Simulation summary

## Ge2SbGaTe5 (P3m1, #156), biaxially strained by -1.5% in the (0001) plane
r2SCAN+rVV10 results
computed band gap: 0.00 eV